Formula; Case; Method; Remark; Parent-crystal ΔE vs. bulk monoclinic (P21/c) [meV per cation]
a free-standing (101) film of 8 cation layers cut from polar orthorhombic (Pca21) HfO2; polar axis c, with 1 × (O added as a peroxide) on each face per 36 Å² cell; PBEsol on r2SCAN+rVV10 geometries; not checked against measurements; 60.0